Simulation summary

formula  system  functional  remark  result
α-cristobalite SiO2(101) surface with 4.9 single silanol groups per nm²  band of the O-H stretch of weakly hydrogen-bonded OH bonded to Si (one mode per cell) at the reacting site before the step O-SiMe3* + SiH2Cl2 → O-SiH2Cl* + SiMe3Cl (earlier: SiMe3(NMe2) binds at O-H and loses NMe2 as HNMe2), 1.6 nm² cell  DFT-PBEsol  -  bond length averaged over the stretching bonds 0.985 Å
surface-hydroxylated α-Al2O3(0001) with bridge-bonded OH at an areal density of 15.3 nm⁻²  band of the antisymmetric C-H stretch of CH3 bonded to Si (the higher in wavenumber of 2 such; 2 modes per cell) at the reacting site after the step O-H* + O-SiMe2(NMe2)* → (O)2SiMe2* + HNMe2 (earlier: SiMe2(NMe2)2 binds at O-H and loses NMe2 as HNMe2), 1.4 nm² cell  DFT-PBEsol  the product may have lower forms  bond length averaged over the stretching bonds 1.099 Å
amorphous InGaZnO4 slab bearing 6.9 OH per square nanometer of surface  band of the O-H stretch of OH bonded to In and Zr (mixed with the O-H stretch of OH bonded to Ga; one mode per cell) at the reacting site after the step O-ZrCl3* + H2O → O-ZrCl2(OH)* + HCl (earlier: ZrCl4 binds at O-H and loses Cl as HCl), 1.2 nm² cell  r2SCAN+rVV10  one small patch, and a learned potential made the glass; other bonds also changed, which the equation doesn't show; the product may have lower forms  bond length averaged over the stretching bonds 0.962 Å; bond-parallel Cartesian force constant k∥ between the two bonded atoms 49.8 eV/Å²
clean Si(100)-p(2×2) with buckled dimers  band of the symmetric N-C stretch of CH3 bonded to N (mixed with the rock of CH3 bonded to N; the higher in wavenumber of 2 such; 2 modes per cell) at the reacting site after the step HfCp(NMe2)3 → Hf(C5H5)(NMe2)2* + NMe2*, 1.2 nm² cell  r2SCAN+rVV10  the product may have lower forms  bond length averaged over the stretching bonds 1.453 Å; bond-parallel Cartesian force constant k∥ between the two bonded atoms 19.7 eV/Å²; band composition (share of the assigned motion) 71 %